First-principles data

formula & symmetry & method & specific surface energy [J/m^2] \\
\hline
sigma-phase Ta2Ir (001) surface & - & DFT-r2SCAN & 2.92 \\
Ta3Al (310) surface & No. 223 & DFT-r2SCAN & 2.48 \\
NaInS2 (21-34) surface & No. 166 & DFT-r2SCAN & 0.49 \\
Hf4RuCu (110) surface & No. 216 & DFT-r2SCAN & 2.06 \\